{"compound": "Hg3Zn2STe4", "space_group": "Cm", "method": "PET-MAD-S 1.6 (machine-learned potential)", "lowest zone-centre optic mode frequency (negative when imaginary) [1/cm]": 18.99}
{"compound": "Ba6Sr2MgCa3", "space_group": "Imm2", "method": "DFT-HSE06", "calculated E_gap [eV]": 0.00}
{"compound": "Os-Ga compound OsGa3", "space_group": "P42/mnm, #136", "system": "-2.4% (001) biaxial strain", "method": "SCAN+rVV10", "calculated minimum vertical band gap [eV]": 1.013}
{"compound": "Ru-Ni-Cu compound RuNi2Cu", "space_group": "P-6m2, #187", "system": "+1% (11-20) biaxial strain", "method": "DFT-PBEsol", "near-Fermi-level density of states (DOS, window half-width ≈ 0.2 eV) [states/eV per atom]": 1.094, "average vF [10⁵ m/s]": 3.153, "energy difference ΔE with respect to the unstrained lattice [meV atom⁻¹]": 2.964, "average of the two in-plane principal stresses (tension taken as positive) [GPa]": 3.980}
{"compound": "cadmium tin arsenide CdSn2As2", "space_group": "R-3m, #166", "method": "DFT (LDA)", "lowest zone-centre optic mode frequency (negative when imaginary) [1/cm]": 63.83}
{"compound": "Ag-Cu-Ga compound AgCuGa", "space_group": "P-6m2, #187", "method": "SevenNet-0 (machine-learned potential)", "formation energy per atom [eV atom⁻¹]": -0.03}
{"compound": "magnesium thioaluminate (MgAl2S4)", "space_group": "P-42m, #111", "method": "DFT (LDA)", "remark": "without LO-TO splitting", "ω_max(Γ) [1/cm]": 492}
{"compound": "magnesium mercury zinc sulfide MgHg2ZnS4", "space_group": "P3m1, #156", "method": "PET-OMAD-S (machine-learned potential)", "lowest zone-centre optic mode frequency (negative when imaginary) [1/cm]": 20.43, "average κL at 300 K [W/mK]": 1.567, "basal-plane (⊥ c) lattice thermal conductivity at T = 300 K [W/mK]": 1.987, "c-axis lattice thermal conductivity at 300 K [W/mK]": 0.726, "mean phonon thermal conductivity κph at 300 K, excluding phonon-isotope scattering [W/mK]": 1.596}
{"compound": "lanthanum zirconium scandium germanide La2ZrScGe2", "space_group": "Immm, #71", "method": "BEEF-vdW", "calculated E_gap [eV]": 0.00}
{"compound": "CaAg2Ga", "space_group": "R-3m", "method": "vdW-DF-cx", "remark": "doubtful: it relaxed to a cell whose proportions differ from the given one's by over 8%; without LO-TO splitting", "ω_max(Γ) [1/cm]": 234}
{"compound": "Ca-La-Au-Cu compound CaLaAuCu", "space_group": "F-43m, #216", "method": "DFT-PBEsol", "elastic constant C44 [GPa]": 26.52, "ν_VRH": 0.327, "longitudinal sound speed in the polycrystalline material [km/s]": 3.483, "transverse elastic wave velocity in the polycrystal [km/s]": 1.766, "elastic Debye temperature θD [K]": 206.1}
{"compound": "Tl6AsPO8", "space_group": "P3", "method": "DFT-PBEsol", "electron band mass [m₀]": 0.42}
{"compound": "Y-Sc-Pd-Cu compound YScPdCu", "space_group": "Amm2, #38", "method": "DFT-r2SCAN", "formation energy per atom [eV atom⁻¹]": -0.57}
{"compound": "molybdenum titanium carbide Mo3TiC4", "space_group": "Cmmm, #65", "method": "DFT-r2SCAN", "near-Fermi-level density of states (DOS, window half-width ≈ 0.2 eV) [states/eV per atom]": 0.494}
{"compound": "zinc silicon nitride (ZnSiN2)", "space_group": "P3m1, #156", "system": "under uniaxial strain of +1.5% in the [11-20] direction", "method": "MACE-MPA-0 (machine-learned potential)", "energy difference ΔE with respect to the unstrained lattice [meV atom⁻¹]": 1.782, "uniaxial stress (tension positive) [GPa]": 3.463}
{"compound": "GaAl2NAs2", "space_group": "Imm2", "method": "PET-OMAD-S (machine-learned potential)", "formation energy per atom [eV atom⁻¹]": -0.46}
{"compound": "niobium chromium carbide Nb3CrC4", "space_group": "Pm-3m, #221", "system": "+1% (001) biaxial strain", "method": "DFT-PBEsol", "volume [Å3/atom]": 10.7}
{"compound": "Nb-Co-Pb compound NbCoPb", "space_group": "F-43m, #216", "method": "DFT-r2SCAN", "remark": "without LO-TO splitting", "ω_max(Γ) [1/cm]": 239}
{"compound": "Na5H4Cl", "space_group": "Immm, #71", "method": "SOGGA", "GH [GPa]": 17.19, "Hill-averaged Young's modulus [GPa]": 41.66, "ν_VRH": 0.212, "longitudinal sound speed in the polycrystalline material [km/s]": 5.404, "transverse elastic wave velocity in the polycrystal [km/s]": 3.267}
{"compound": "yttrium gallium fluoride YGaF6", "space_group": "Fm-3m, #225", "method": "DFT (LDA)", "volume [Å3/atom]": 16.1}
{"compound": "Cu2MnSiSe2Te2", "space_group": "Fmm2, #42", "method": "HISS", "directional harmonic mean hole mass ⟨1/mh*⟩⁻¹ [m₀]": 0.332, "largest on-site spin moment [Bohr magnetons]": 4.628}
{"compound": "delafossite ScCuO2", "space_group": "R-3m, #166", "system": "under uniaxial strain of -2.4% in the [1-100] direction, other dimensions fixed", "method": "r2SCAN+D3(BJ)-ATM", "lowest zone-centre optic mode frequency (negative when imaginary) [1/cm]": 136.2, "ε∞ (isotropic average)": 5.598, "n_avg (long-wavelength limit, mean over directions)": 2.366}
{"compound": "magnesium beryllium selenide Mg2BeSe3", "space_group": "Cc, #9", "method": "DFT-HSE06", "volume [Å3/atom]": 22.9}
{"compound": "scheelite-type hafnium germanate", "method": "MN15", "calculated E_gap [eV]": 8.28}
{"compound": "Pb5Se4Te", "space_group": "R-3m, #166", "system": "+1% (0001) biaxial strain", "method": "GFN1-xTB (tight binding)", "lowest zone-centre optic mode frequency (negative when imaginary) [1/cm]": -65.66}
{"compound": "Ag-Cu-Zn compound Ag2CuZn", "space_group": "C2/m, #12", "method": "DFT (LDA)", "remark": "without LO-TO splitting", "ω_max(Γ) [1/cm]": 235}
{"compound": "calcium platinum manganese silicide CaPtMnSi2", "space_group": "I-4m2, #119", "method": "optPBE-vdW", "net magnetization [μB per atom]": 0.33}
{"compound": "TaPd2", "space_group": "Immm", "method": "r2SCAN+rVV10+SOC", "near-Fermi-level density of states (DOS, window half-width ≈ 0.2 eV) [states/eV per atom]": 0.553, "average vF [10⁵ m/s]": 5.265}
{"compound": "famatinite-type Cu3AsSe4", "system": "under uniaxial strain of +1.6% in the [001] direction", "method": "DFT-PBEsol", "near-Fermi-level density of states (DOS, window half-width ≈ 0.2 eV) [states/eV per atom]": 0.341, "energy difference ΔE with respect to the unstrained lattice [meV atom⁻¹]": 0.708, "uniaxial stress (tension positive) [GPa]": 0.693}
{"compound": "Cd3ZnSeTe3", "space_group": "Pmm2, #25", "method": "RS-DDH", "calculated minimum vertical band gap [eV]": 1.530}
{"compound": "Ba2PdLi", "space_group": "R3m", "method": "DFT-HSE06", "remark": "doubtful: differences from other cells or methods may come from unequal k-meshes, smearings or other settings; without LO-TO splitting", "ω_max(Γ) [1/cm]": 311}
{"compound": "Ba4PTe2I", "space_group": "I4/mmm, #139", "method": "PBE0+SOC", "calculated E_gap [eV]": 2.09}